First-principles data

Formula; Space group; Case; Theory; Remark; Result
glassy phosphosilicate network of composition Si32P4O74 with 0.125 P atoms per Si; -; reaction P-O + HCl → P-Cl + H-O of one molecule with one P-O bond, at one 1.58 Å bond picked for a low transition state, with the attacked P bonded to 4 O, and the leaving O to 1 P and 1 Si at an angle of 137° to the bond; rev-vdW-DF2 on r2SCAN+rVV10 geometries; "barely checked against measurements; the glass is a bond-switching model; other bonds change too; probably about 0.2 eV too low, to judge by coupled cluster on molecules; the highest of 2 saddles"; "energy of the transition state with respect to the separated reactants (free molecule and glass) 1.15 eV; energy barrier relative to the most stable pre-reaction complex at the bond 1.23 eV"
gas-phase dissociation HfBr(NMe2)3 → Hf(NMe2)3 + Br; -; -; r2SCAN-D4//ωB97X-D3(BJ); not checked against measurements; bond dissociation energy at 0 K 5.02 eV
3C-SiC; F-43m; Co on Si's site, charge +1, no free-carrier scattering, 1e20 defects/cm³, 300 K, relaxation-time approximation; HSE06 (partly with r2SCAN force constants) + T-matrix and Boltzmann transport; "the same calculation in r2SCAN missed its lab check on dopants that give free carriers; the defect's scattering is probably a little low; may not be converged in the phonon mesh; from a small supercell, whose images affect the defect strongly"; "frequency up to which the spectral thermal conductivity integrates to 50% of κ_lat 3.1 THz; phonon mean free path (MFP) at which cumulative κ reaches 50% of the total 1100 nm"
the gas-phase abstraction ZrCl4 + H → ZrCl3 + HCl; -; -; transition-state theory with Eckart tunneling on CCSD(T)//ωB97X-D3(BJ); "not checked against measurements; its basis overbinds saddles with such heavy atoms, so the barrier is probably too low"; "log10 of the high-pressure-limit rate constant (cm³ molecule⁻¹ s⁻¹) at 100 °C -16.9; log10 of the high-pressure-limit rate constant (cm³ molecule⁻¹ s⁻¹) at 200 °C -15.4; log10 of the high-pressure-limit rate constant (cm³ molecule⁻¹ s⁻¹) at 300 °C -14.4; log10 of the high-pressure-limit rate constant (cm³ molecule⁻¹ s⁻¹) at 400 °C -13.7"
Ru (0001), bare; -; "reaction Hhfac → C5HF6O2* + H* (by C-H scission; Hhfac = hexafluoroacetylacetone (enol)), 1.01 nm² cell"; rev-vdW-DF2//r2SCAN+rVV10; r2SCAN+rVV10 missed its lab check on barriers; "activation barrier from the adsorbed state 0.69 eV; E_TS − E(separated reactants) -1.52 eV"
the transition state of the gas-phase ligand exchange WF6 + AlH3 → WHF5 + AlH2F; -; singlet path, step 2 of 2; ωB97X-D3(BJ); -; "Al–F distance (bond formed in the reaction) 1.75 Å; Mayer bond index of the Al-F bond that the reaction creates 0.73"
Zr(NMe2)4 adsorbed on β-Si3N4(0001) with 6.0 F and 6.0 NH per nm²; -; coverage 0.67 per nm², reacted: split into ZrC6H18N3F (with F from the surface, unbound) and C2H6N (on Si), 1 Zr-N bond opened; ωB97M-V//r2SCAN+rVV10; "not checked against measurements; other products may be lower"; ΔE_ads, reactive, from the gas phase (exothermic < 0) -1.56 eV
the gas-phase dissociative electron attachment e⁻ + 1-C4H8 → CH3CHCHCH2⁻ + H; -; parent molecule: 1-butene; CCSD(T)//ωB97X-D3(BJ); not checked against measurements; thermochemical threshold at 0 K 3.12 eV
TiN(100) (clean surface); -; "reaction [C2H6N]* + Ru(dmbd)(CO)3 → [C2H6N]Ru(dmbd)(CO)2* + CO (Ru(dmbd)(CO)3 = tricarbonyl(2,3-dimethylbutadiene)ruthenium) at a full inhibitor layer of bis(dimethylamino)dimethylsilane (bound by SiMe2(NMe2)2 → SiC4H12N* + C2H6N*; 1.1 per nm²), less one molecule per cell,, 1.78 nm² cell"; optB88-vdW//r2SCAN+rVV10; not checked against measurements; "final-state energy with products adsorbed, relative to reactants at infinite separation 0.54 eV; reaction energy from the separated reactants to the separated products 0.81 eV"
acetic acid adsorbed on Ge(100)-(2×1), with one H on each dimer atom; -; coverage 0.78 per nm², intact; ωB97M-V//r2SCAN+rVV10; not checked against measurements; binding energy to the surface (negative if bound) -0.44 eV
one Ne atom on free-standing monolayer 1T-HfS2 with one S vacancy in the upper face; -; -; rev-vdW-DF2 on r2SCAN+rVV10 geometries; "r2SCAN+rVV10 missed its lab check on the few such cases measured; partly strain, at r2SCAN+rVV10's lattice constant"; "relative energy of the membrane-crossing TS (free gas + sheet = 0) 3.49 eV; barrier to pass through the sheet from its physisorption well on the upper side 3.55 eV"
Cu_2 on ML 1T-HfS2; -; unreacted with the surface; rev-vdW-DF2; the same calculation in r2SCAN+rVV10 missed its lab check; energy of the heaped or upright form less the flat-lying form 0.78 eV
amorphous Ga2O3; -; "Ga atom (neighbours O at 1.85, 1.88, 1.91, 1.97 and 2.02 Å; nearest metal Ga at 2.84 Å; 5.26 Å from the defect) at an O vacancy (charge +1; the missing O was bonded to 3 Ga; nearest metals Ga at 1.8 Å, Ga at 2.1 Å, Ga at 3.0 Å, Ga at 3.2 Å and Ga at 3.3 Å)"; HSE06 on r2SCAN geometries; "a learned potential made the glass; this form is never the stable one in HSE06"; "integrated s spin density within the atom's PAW sphere 0.001 electrons; p component of the local spin magnetization in the PAW sphere 0.002 electrons; d contribution to the atomic spin moment inside the PAW sphere 0.001 electrons"
amorphous In-Ga-Zn oxide (In:Ga:Zn = 3:1:1); -; O atom (bonded to 3 In and 1 Ga at 1.86 to 2.60 Å), defect-free, quenched sample 3; r2SCAN with semicore states; "such values missed their lab check; a learned potential made the glass"; oxygen-17 quadrupolar coupling C_Q -3.71 MHz
interstitial H in amorphous In-Zn oxide (In:Zn = 1:3); -; 153-atom sample no. 3; HISS + transition-state theory with r2SCAN prefactors; "a learned potential made the glass; the activation energy is too high, to judge by measurements"; "base-10 logarithm of the defect diffusivity in cm²/s at 100 °C in the +1 charge state -21.8; base-10 logarithm of the defect diffusivity in cm²/s at 200 °C in the +1 charge state -17.4; base-10 logarithm of the defect diffusivity in cm²/s at 300 °C in the +1 charge state -14.5; base-10 logarithm of the defect diffusivity in cm²/s at 400 °C in the +1 charge state -12.5"
a free-standing (101) film of 5 cation layers cut from tetragonal (P42/nmc) ZrO2; -; indexed on a 3.6 × 3.6 × 5.2 Å cell, 2×1 cell, bare; LDA on r2SCAN+rVV10 geometries; not checked against measurements; "surface energy γ (mean of both faces) 1.41 J m-2; energy with respect to the bulk monoclinic (P21/c) phase 455.1 meV per cation; bulk energy difference ΔE, parent phase minus monoclinic (P21/c) phase 54.7 meV per cation; abs(E_vac(top face) − E_vac(bottom face)) 0.00 eV"
reaction Si2H3(g) → SiHSiH(g) + H(g); -; parent molecule: disilenyl radical; B2GP-PLYP-D3(BJ)//ωB97X-D3(BJ); not checked against measurements; bond dissociation energy at 0 K 2.16 eV
(2×1) phase of Cl-covered Si(001); -; band of the antisymmetric Si-Cl stretch of Cl bonded to Si (2 modes per cell) at the reacting site after the step SiCl2(g) + Cl* → SiCl3* (at a surface Ge atom next to Ge), 2.4 nm² cell; DFT (PBEsol); "not checked against measurements; the product may have lower forms"; IR band intensity per simulation cell (electric field along the surface normal) 22 km/mol
AbA CaC AcA CaC AbA polytype of 5-layer WS2; -; sites lettered from the bottom, anions in capitals; rev-vdW-DF2 with spin-orbit coupling; not checked against measurements; "average electrostatic potential at the atoms of layer 2 relative to those of layer 1 (layers numbered from the bottom) 67.7 mV; average electrostatic potential at the atoms of layer 3 relative to those of layer 2 (layers numbered from the bottom) -0.2 mV; average electrostatic potential at the atoms of layer 4 relative to those of layer 3 (layers numbered from the bottom) 0.2 mV; average electrostatic potential at the atoms of layer 5 relative to those of layer 4 (layers numbered from the bottom) -67.7 mV"
interstitial H near the monoclinic HfO2(001)/amorphous SiO2 interface; -; 4.4 Å into the amorphous SiO2 from interface 2, bonded to 1 O at charge +1, bonded to 1 Si at charge -1; HISS; "one site in one model; its depth differs with its charge; the same calculation in HSE06 missed its lab check"; (+1/-1) charge transition level above the VBM of monoclinic HfO2 4.29 eV
first transition state in the aqueous cleavage of the In-O bond of In(OH)2(H2O)-OGa(OH)2(H2O) (a cluster model of an oxide of In, Ga, Zn or Sn, such as IGZO or ITO) by HF; -; "3 further explicit waters, etchant at 1 mol/L, a path on which the metal first binds the new group; at this point: In-F forms and In-O breaks"; B3LYP-D4/C-PCM; -; "In–O distance to the leaving group 2.165 Å; imaginary-mode frequency ν_i (magnitude) 118 cm^-1; length of the forming In–F bond 2.601 Å; entering group–reaction centre–leaving group angle 82 °"
a single F adatom on bare cubic TaN(100), distorted; -; -; RPBE; "not checked against measurements; a soft, vacancy-free slab, unlike the real crystal"; adatom binding energy relative to the free atom (negative = bound) -5.481 eV
Mo(CH2CHCH)Cp(CO)2 adsorbed on Mo(110); -; -; RPBE//rev-vdW-DF2; the same calculation in rev-vdW-DF2 missed its lab check; formation energy relative to Mo(s), CH4(g), H2O(g) and H2(g) 10.80 eV
(H2)_i in a-InGaO (In:Ga = 3:1); -; -; DD-PBE0; "a learned potential made the glass; not checked against measurements"; "standard deviation σ over sites neighbouring voids of the smallest single-jump energy barrier for H2 to form a metal–hydrogen bond and an OH group in the 0 charge state 0.14 eV; standard deviation of the lowest single-hop H2 migration barrier over void-adjacent sites in charge state 0 0.65 eV"
amorphous indium gallium zinc oxide with an atomic ratio of In:Ga:Zn = 4:1:1; -; "In atom (bonded to 5 O; 3.79 Å from the defect) at interstitial H (charge +1; as a hydroxyl; nearest metals In at 2.6 Å, In at 2.6 Å, In at 2.7 Å, In at 3.2 Å and In at 3.5 Å)"; LAK on r2SCAN geometries; "such values missed their lab check, which had only other elements; a learned potential made the glass; the structure isn't a minimum in HSE06"; ¹¹⁵In quadrupolar coupling constant C_Q -342 MHz
Cu; Fm-3m; W-Cl pair (W on Cu's site and Cl on Cu's site), 108-site supercell, 2.47 Å apart, on lattice sites 2.53 Å apart, sharing 4 host neighbours; DFT (r2SCAN); -; "change in total relaxation volume on association of the two defects -0.5 Å3; max. displacement of a matrix atom 0.17 Å; Bader charge on W 0.62 e; nearest W–Cu separation 2.56 Å; distance of the tungsten atom from its nominal lattice position 0.04 Å; Bader charge on Cl -0.63 e"
bare TiSi2 (001) substrate (C54 phase); -; "surface Ti atom (bonded to H and 8 Si, and to S of the adsorbate; level with the adsorbate-free surface's top heavy atom) beside reacted H2S (split into SH (on Si and Ti) and H (on Si and Ti)), coverage 0.64 per nm²"; r2SCAN on r2SCAN+rVV10 geometries; "the thin slab distorts; the surface is metastable, as it has a lower form; other products may be lower"; "Q_Bader of Ti (ground state) 1.32 e; Bader atomic charge q(Ti) in the core-hole final state, hole charge counted 0.92 e"
clean α-Al2O3(0001); -; "surface O atom (bonded to 5 Al; 2.2 Å below the adsorbate-free surface's top heavy atom; one of 2 alike) beside reacted GaMe3 (split into CH3Ga (on O) and 2 × CH3 (on Al)), coverage 0.73 per nm²"; r2SCAN+rVV10; other products may be lower; "shortest O-Al bond distance 1.87 Å; max. O-Al bond distance 2.11 Å"
the gas-phase dissociative ionization e⁻ + Bi(OMe)2 → Bi(OMe)⁺ + OCH3 + 2 e⁻; -; -; CCSD(T)//ωB97X-D3(BJ); not checked against measurements; thermochemical threshold at 0 K 9.80 eV
the reaction CH3N(C)CH2* + O* → CH3N(C)CH* + OH* on Ni(111); -; -; optB88-vdW//rev-vdW-DF2; not checked against measurements; Δ_rE for separately adsorbed species 0.38 eV
Mg-substituted polar orthorhombic HfO2 with Mg on 3.12% of cation sites and 1.56% of the O sites vacant to compensate it; -; (001) film at -3% biaxial strain, one quasi-random Hf31MgO63 cell, uniform polarization reversal with oxygen crossing the cation planes, through Pbcm; DFT (PBEsol); "the same calculation in r2SCAN+rVV10 missed its lab check; real films switch at far lower fields"; "intrinsic coercive field from max. dE/dP along the path, forward switching 20.7 MV/cm; intrinsic coercive field for backward switching, from the steepest slope of the energy path 19.8 MV/cm"
bare (110)-oriented tungsten surface; -; "O atom (in C5MoO5; bonded to C; one of 3 alike) of reacted Mo(CO)6 (split into C5MoO5 (on W) and CO (on W)), coverage 0.88 per nm²"; PBEsol ΔSCF on r2SCAN+rVV10 geometries; "not checked against measurements; other products may be lower"; chemical shift ΔE_b of the O 1s photoelectron line against C-bonded O in Mo hexacarbonyl vapour, on adding the substrate's work function before adsorption -2.55 eV